formula & symmetry & case & functional & remark & result \\
\hline
gaseous Ta(SH)5 & - & name: pentakis(sulfanyl)tantalum & binary-encounter-Bethe (BEB) theory on G0W0 levels//ωB97X-D3(BJ) & not checked against measurements & peak total electron-impact ionization cross section 26.6 Å²; electron energy at the peak of the ionization cross section 60 eV \\
hydroxylated monoclinic ZrO₂(1̄11) surface (4.5 bridging OH/nm²) & - & surface Zr atom (bonded to 6 O, and to Cl of the adsorbate; 1.5 Å below the adsorbate-free surface's top heavy atom) beside intact adsorbed AlMe2Cl, surface concentration Γ = 0.75 nm⁻² & r2SCAN on r2SCAN+rVV10 geometries & partly dissociated, with a bond stretched by over 18%; a bond of the surface opens & Bader charge of Zr (ground state) 2.64 e; Bader charge of Zr (with the core hole, counting its charge) 2.68 e \\
amorphous indium-gallium oxide (2:1 In:Ga) & - & O atom (bonded to 4 In; 3.57 Å from the defect) at interstitial H (charge +1; as a hydroxyl; nearest metals In at 2.5 Å, Ga at 2.6 Å, In at 2.6 Å, Ga at 2.8 Å and In at 2.8 Å) & DFT (r2SCAN) & such values missed their lab check; a learned potential made the glass & quadrupole coupling C_Q of ¹⁷O -2.99 MHz; field-gradient asymmetry η 0.24 \\
SiH₃* → SiH₂* + H* on Ru/Si-terminated CsCl-type RuSi(110) with 14.4 Si/nm² preadsorbed & - & A = 0.97 nm² & optB88-vdW//rev-vdW-DF2 & the same calculation in rev-vdW-DF2 missed its lab check on clean surfaces' barriers; the surface itself rearranges; the barrier may be too high, as the path starts above the reactants' lowest state & activation barrier from the adsorbed reactant 0.97 eV; reverse activation barrier from the separately adsorbed products 1.11 eV \\
amorphous In-Ga-Zn oxide (In:Ga:Zn = 4:1:1) & - & In atom (with a share of the trapped electrons; neighbours O at 2.13, 2.23, 2.25 and 2.53 Å; nearest metal In at 2.96 Å; 1.79 Å from the defect) at an O vacancy (charge 0; the missing O was bonded to 4 In; nearest metals In at 1.8 Å, In at 2.1 Å, In at 2.2 Å, In at 2.8 Å and In at 3.5 Å) & LAK ΔSCF on r2SCAN geometries & not checked against measurements; a learned potential made the glass; includes a lasting rearrangement of the glass & core-level In 3d binding-energy shift (relative to its element's mean in the defect-free film) -0.24 eV \\
zinc-blende gallium phosphide & - & P-on-Ga antisite, total magnetization (μB): 0 for q = +2, 1 for q = +1 & DFT (r2SCAN) & such energies were too low in their lab check & vertical emission energy if radiative (electron capture at charge +2) 0.82 eV; vertical photoionization energy (electron release from charge +1) 1.52 eV; vertical emission energy if radiative (hole capture at charge +1) 0.33 eV; vertical photoionization energy (hole release from charge +2) 1.03 eV \\
zinc-blende Si₀.₅Ge₀.₅ & - & substitutional Se on the Si site, an ordered alloy, charge +1, spin 1/2, about Td symmetry, nucleus: Ge with 4 Si at 2.40 Å, 7.69 Å from the atom with the most spin, mean of 12 alike & DD-PBE0 on HSE06 geometries & the isotropic part lacks core polarization & isotropic ⁷³Ge hyperfine coupling a -1.83 MHz; axial ⁷³Ge hyperfine coupling b (A∥ = a + 2b) -0.10 MHz \\
cubic scandium oxide & - & substitutional F on the O site, total magnetization (μB): 1 for q = 0, 0 for q = -1 & HISS & such barriers missed their lab check, and real ones can be far lower & classical capture barrier from the configuration-coordinate curves (electron capture at charge 0) 0.07 eV; Marcus capture barrier (electron capture at charge 0) 0.07 eV \\
the reaction Mo(CH2CHCH2)Cp(CO)2* → Mo(CH2CHCH)Cp(CO)2* + H* on Mo(110) precovered with 11.4 O per nm² & - & 1.75 nm² cell & harmonic transition-state theory on r2SCAN+rVV10//rev-vdW-DF2 & the same calculation in rev-vdW-DF2 missed its lab check on clean surfaces' barriers; the layer has a lower arrangement that the search missed; the layer rearranges into a higher form than its reference, and a lower one may exist; may be too fast, as any rise to the separated fragments isn't counted & log10 of the reaction probability per collision from the gas (300 °C, if the layer doesn't block it) 0.0 \\
C-type yttrium oxide & - & substitutional Ge on the Y site adjacent to substitutional Ge on the Y site, charge -1, spin 1/2, on the Y site with 6 O at a mean 2.28 Å and the Y site with 6 O at a mean 2.28 Å, about C1 symmetry, nucleus: Y with 6 O at 2.22 to 2.32 Å, 3.83 Å from the atom with the most spin & DD-PBE0 on HSE06 geometries & this charge is never the stable one; the isotropic part lacks core polarization & isotropic ⁸⁹Y hyperfine coupling a -10.7 MHz; axial ⁸⁹Y hyperfine coupling b (A∥ = a + 2b) -1.15 MHz \\
monoclinic β-Ga₂O₃ (C2/m) with 1.67% of the Ga atoms replaced by Tl (6.3×10²⁰ cm⁻³) & - & neutral dopant in a periodic supercell, site coordinated by 6 O, undoped r2SCAN lattice parameters, C_s site symmetry, without SOC & LAK on r2SCAN geometries & not checked against measurements; another form is close in energy, and other methods may prefer it & band velocity relative to the undoped band's (corrected for the array's band folding, conduction band, at the level that one electron per dopant would reach) 0.93; spectral weight kept by the unfolded band (conduction band, at the level that one electron per dopant would reach) 84 %; share of the band on Tl (conduction band, at the level that one electron per dopant would reach) 12 %; share of the band on the replaced atom before doping (conduction band, at the level that one electron per dopant would reach) 0.9 % \\
amorphous In-Ga-Zn oxide (In:Ga:Zn = 2:3:1) & - & 11 O atoms (those within 4 Å of the defect) at an O vacancy (charge +2; the missing O was bonded to 2 In, 1 Ga and 1 Zn; nearest metals In at 2.3 Å, In at 2.6 Å, Zn at 2.7 Å, Ga at 2.7 Å and In at 3.4 Å) & DFT (r2SCAN) & not checked against measurements; a learned potential made the glass; without the cell's charged background, about 0.2 eV higher per unit of positive charge & mean initial-state O 1s binding-energy shift (relative to the same atoms without the defect) 0.17 eV \\
adsorbate-free Ir(111) & - & Co atom (bonded to 4 C, and to 2 Ir of the surface) of intact adsorbed dicobalt hexacarbonyl tert-butylacetylene, surface concentration Γ = 0.63 nm⁻² & r2SCAN on r2SCAN+rVV10 geometries & partly dissociated, with a bond stretched by over 18%; at best metastable, as a reacted form is lower & Bader charge of Co (ground state) 0.55 e; Bader charge of Co (with the core hole, counting its charge) 0.39 e; adsorbate's gain of Bader electrons with the core hole (which overstates the charge transfer) 0.96 \\
HCN* → CN* + H* on Al/Cu-terminated η2-CuAl(001) (axes b < c < a) & - & - & harmonic transition-state theory on r2SCAN+rVV10//rev-vdW-DF2 & the same calculation in rev-vdW-DF2 missed its lab check on barriers & log10 of the forward rate constant in s⁻¹ (200 °C) 7.2; log10 of the forward rate constant in s⁻¹ (300 °C) 8.2; log10 of the forward rate constant in s⁻¹ (400 °C) 9.0; log10 of the backward rate constant in s⁻¹ (300 °C, per site at unit coverages) 5.0; log10 of the reaction probability per collision from the gas (300 °C) 0.0 \\
interstitial O in amorphous In-Ga-Zn oxide (In:Ga:Zn = 3:2:1) & - & at a site where it rests at charge 0 as a peroxide ion, with O bonded to In at 2.28 Å, In at 2.43 Å, In at 2.49 Å, and O bonded to In at 2.14 Å, In at 2.20 Å, In at 2.43 Å & DD-PBE0 & a learned potential made the glass; not checked against measurements, and a related check on crystals missed; one site in one model & transition level below conduction band (0/-2) 1.72 eV; transition level above valence band (0/-2) 1.52 eV \\
bulk SiGe (F-43m) in which 1.56% of the silicon sites are occupied by zinc (impurity density 3.7×10²⁰ cm⁻³) & - & long-range-ordered alloy, regularly spaced neutral dopants, constrained to the pristine r2SCAN cell, no SO coupling & TASK on r2SCAN geometries & the same calculation in HSE06 missed its lab check & calculated change in the band gap (undoped host with as many holes in jellium) 0.018 eV; optical effective mass (undoped host with as many holes in jellium) 0.294 m_e; unscreened plasma energy (undoped host with as many holes in jellium) 1.85 eV \\
solid K4(OSiMe3)4 & - & molecular solid, F4̄3c, 2 f.u. per primitive cell & r2SCAN+rVV10//rev-vdW-DF2 & the same calculation in rev-vdW-DF2 missed its lab check on differences between like compounds; melting and decomposition are ignored & log10 of the vapor pressure in Pa (25 °C) -11.1; log10 of the vapor pressure in Pa (175 °C) -0.2; log10 of the vapor pressure in Pa (225 °C) 2.0; log10 of the vapor pressure in Pa (275 °C) 3.7; sublimation temperature at a vapor pressure of 1 Torr 502 K \\
CH₃OH adsorbed on Ru(0001) precovered with 1.3 dmpd per nm² & - & 1.59 nm² cell, dmpd: 2,4-dimethylpentadienyl & rev-vdW-DF2 & - & net Bader charge on the adsorbate -0.03 e; work function change on adsorption -0.25 eV; highest harmonic wavenumber of the adsorbate 3379 cm-1 \\
aqueous cleavage of the Si-P bond of SiH2(OH)-PH2 (a cluster model of phosphorus-doped silicon) by HF with H3O⁺ & - & 3 more waters included explicitly, 1 mol dm⁻³ etchant with its components already associated, proceeds associatively & DLPNO-CCSD(T)/CBS//B3LYP-D4 plus ωB97M-V/SMD solvation & this method missed its lab check & Gibbs energy of the reactant complex relative to the separated reactants (25 °C) 25.9 kJ/mol; Gibbs energy of the first transition state relative to the separated reactants (Si-F forms and 2 H transfers, 25 °C) 60.1 kJ/mol; Gibbs energy of the first intermediate relative to the separated reactants (adduct, 25 °C) 11.9 kJ/mol; Gibbs energy of the second transition state relative to the separated reactants (H transfer, 25 °C) 45.5 kJ/mol; Gibbs energy of the second intermediate relative to the separated reactants (adduct, 25 °C) 5.5 kJ/mol; Gibbs energy of the third intermediate relative to the separated reactants (adduct, 25 °C) -7.5 kJ/mol \\
the gas-phase protolysis Ru(OH)Cl3 + H2O → Ru(OH)2Cl2 + HCl & - & - & transition-state theory with Eckart tunneling on ωB97M-V//ωB97X-D3(BJ) & this method missed its lab check on rates & log10 of the rate constant in cm³ molecule⁻¹ s⁻¹ (100 °C, high-pressure limit) -14.4; log10 of the rate constant in cm³ molecule⁻¹ s⁻¹ (200 °C, high-pressure limit) -14.2; log10 of the rate constant in cm³ molecule⁻¹ s⁻¹ (300 °C, high-pressure limit) -14.1; log10 of the rate constant in cm³ molecule⁻¹ s⁻¹ (400 °C, high-pressure limit) -14.0 \\
h-BN & P63/mmc & C on N's site next to O on N's site, at the measured lattice, charge +1, spin 1/2, about Cs symmetry, nucleus: C with 3 B at 1.49 to 1.52 Å, part of the defect and with the most spin & hybrid DFT (HSE06) & - & principal ¹³C hyperfine value (smallest in size) -24.6 MHz; principal ¹³C hyperfine value (middle in size) -24.7 MHz; principal ¹³C hyperfine value (largest in size) 137 MHz; core-polarization part of the isotropic ¹³C hyperfine coupling -60.0 MHz \\
amorphous InGaZnO4 of low density (5.24 g/cm³) & - & O atom (neighbours Ga at 1.83 Å (which has 2 O), Zn at 1.87 Å (3 O), Zn at 1.98 Å (4 O); 2.76 Å from the defect) at an O vacancy holding one H (charge 0; as H on metal; the missing O was bonded to 2 Ga and 1 Zn; nearest metals Ga at 2.1 Å, Ga at 2.5 Å, Zn at 2.7 Å, Ga at 3.4 Å and In at 3.4 Å) & LAK on r2SCAN geometries & not checked against measurements; a learned potential made the glass; this form is never the stable one in HSE06 & isotropic ¹⁷O hyperfine coupling -71.0 MHz; principal ¹⁷O hyperfine value (smallest in size) -54.0 MHz; principal ¹⁷O hyperfine value (middle in size) -55.0 MHz; principal ¹⁷O hyperfine value (largest in size) -106 MHz \\
amorphous GeS2 & - & one HCl molecule, at one cell's bottleneck, centred 2.34 Å from the nearest atom of the undisturbed glass, closest contact H to S 2.69 Å & r2SCAN on r2SCAN+rVV10 geometries & not checked against measurements; a learned potential made the glass; for the intact gas, which may also react with the glass; the top is approximate, as no saddle converged & barrier to permeation (highest point of the easiest path through the glass, relative to the free gas) 0.69 eV; barrier to diffusion (highest point of the easiest path through the glass, relative to the lowest site) 0.92 eV \\
a bilayer of H-MoSeTe (Se-Mo-Te from the bottom) in AbA BcB stacking & - & sites lettered from the bottom, anions in capitals & rev-vdW-DF2 & not checked against measurements; sensitive to the choice of valence shells & interlayer spacing between the facing atomic planes 3.254 Å \\
wurtzite GaN & P63mc & Ca on Ga's site next to a vacancy of Ga, net spin 1 μB at charge +1 and 0 μB at charge 0 & hybrid DFT (HSE06) & the same atoms are lower as another defect & mass-weighted displacement ΔQ between the charge states (+1/0) 2.10 amu^½ Å; largest displacement of an atom between the charge states (+1/0) 0.16 Å \\
ZnTe (zinc telluride) & #216 & stretched along [111], otherwise unconstrained & DFT-PBEsol & - & true tensile stress (at 15% tensile strain) 8.24 GPa; true tensile stress (at 16.2% tensile strain) 8.07 GPa; true tensile stress (at 17.5% tensile strain) 7.67 GPa \\
orthorhombic (Pca2_1) Hf₀.₅Zr₀.₅O₂(111) ferroelectric capacitor with Ru(0001) electrodes at zero bias & - & 6 cation planes thick, ordered alloy, hcp Ru strained to fit the film, abrupt single-domain model, polarization counted from cubic fluorite, with Hf in place of all the outermost cations at its top interface, polarized away from the top interface & r2SCAN+rVV10 & not checked against measurements & shift of the top interface's electron barrier from the stoichiometric interface's -0.06 eV \\
supported Au_4 cluster on NH₂- and NH-covered β-Si₃N₄(101̄0) (4.5 and 4.5 per nm², respectively) & - & most stable isomer lying flat on the surface & r2SCAN+rVV10 & may include a change of the surface itself & shortest Au-Au distance within the cluster 2.54 Å; shortest distance to a surface N atom 2.20 Å; net Bader charge on the cluster -0.36 e; net Hirshfeld spin moment on the cluster 0.0 μB; adhesion energy against the free cluster frozen in this shape (positive if bound) 4.25 eV \\
the aqueous cleavage of the Si-N bond of SiF3-NHSiF3 (a cluster model of silicon nitride) by water & - & 3 further explicit waters, in pure water, associative path & LC-ωPBE-D3(BJ)/SMD//B3LYP-D4 & this method missed its lab check; ωB97M-V's Si-N barriers are far below those from measured etch rates & Gibbs energy barrier at 25 °C (largest rise from the reactants or any minimum reached first) 32.1 kJ/mol; log10 of the Eyring rate per bond in s⁻¹ (25 °C, in pure water) 7.2 \\
Ni (nickel) & #225 & free-standing 0.73 nm diameter [100] nanowire, 14 atoms in one repeat length & DFT-PBEsol & - & mean change in bond length on relaxing from the ideal cut -2.2 %; largest distance between nuclei across the wire 6.0 Å \\
MoS₂ (molybdenum disulfide) & - & recoiling S atom, 2H stacking, CN = 3 (Mo), 150-atom cell, 0 K, cell parameters from r2SCAN+rVV10, launched about 3° from a bond line but away from the bonded atom, 98° off the nearest bond, 133° to c, miss distance 0.2 Å from the S atom 4.8 Å in front & r2SCAN molecular dynamics & not checked against measurements; from the kinematics of one head-on collision with a free atom & minimum H ion energy to give the threshold recoil (for any lasting damage) 73.5 eV; minimum He ion energy to give the threshold recoil (for any lasting damage) 22.0 eV; minimum B ion energy to give the threshold recoil (for any lasting damage) 11.5 eV; minimum F ion energy to give the threshold recoil (for any lasting damage) 9.30 eV; minimum Ar ion energy to give the threshold recoil (for any lasting damage) 8.80 eV; minimum As ion energy to give the threshold recoil (for any lasting damage) 10.4 eV \\
decomposition of AlH(CH₃)₂* to Al(CH₃)₂* + H* on the Al/Ir termination of IrAl(110) in the presence of preadsorbed aluminum (3.9 atoms/nm²) & - & A = 1.02 nm² & rev-vdW-DF2 & this method missed its lab check on clean surfaces' barriers; the clean surface was searched harder than the layer; no saddle was found on the path; the clean surface's value is doubtful & energy of the proposed path's top less that on the clean surface, both relative to the gas 1.08 eV \\